{"compound": "bare Ni(111)", "system": "ordered monolayer of the amine C10H6F17N (R-NH2 → RNH2*, R = 1H,1H,2H,2H-perfluorodecyl), 3.21 molecules per nm², 1 per cell", "method": "optB88-vdW on rev-vdW-DF2 geometries", "remark": "not checked against measurements; uncertain by about 0.2 μB", "change in slab spin moment due to the molecular overlayer (ferromagnetic state) [μB per molecule]": -0.2}
{"compound": "(0001) face of bare cobalt", "system": "ordered monolayer of the phosphonic acid C11H26NO3P (R-PO(OH)2 → RPO3H* + ½ H2, R = 11-aminoundecyl), 1-molecule cell, 3.17 molecules/nm²", "method": "BEEF-vdW on rev-vdW-DF2 geometries", "remark": "not checked against measurements; uncertain by about 0.2 μB", "change in slab spin moment due to the molecular overlayer (ferromagnetic state) [μB per molecule]": 0.1}